First-principles data

| crystal | symmetry | case | functional | remark | equilibrium activation energy of diffusion by V vacancies, from its most stable site (V-rich) [eV] | equilibrium activation energy of diffusion by V vacancies, from its most stable site (N-rich) [eV] |
|---|---|---|---|---|---|---|
| vanadium mononitride | P-6m2 | Zr dissolved, chemical potentials bounded by the elemental phases or spontaneous vacancy formation, competing compounds not considered | optB86b-vdW on r²SCAN geometries | the same calculation in r2SCAN missed its lab check; this route is in doubt | 6.61 | 3.87 |